First-principles data

PBE run on Y2HfO5 (Cmcm), on the lattice of Y2TiO5 finished: computed energy band gap = 4.4 eV
PET-OMat-S (machine-learned potential) run on Zr3Ge3N8 (R3) finished: wavenumber of the lowest-lying optical phonon at the Brillouin zone centre (negative if imaginary) = 74.52 1/cm